First-principles data

Task: estimate the r2SCAN+rVV10 result for PaZrI4 (Cm).
Answer: hole DOS mass mdh 3.8 m_e, effective density of states in the valence band at room temperature 1.9e+20 cm⁻³ and VB1–VB2 splitting in the spin channel of the VBM 0.02 eV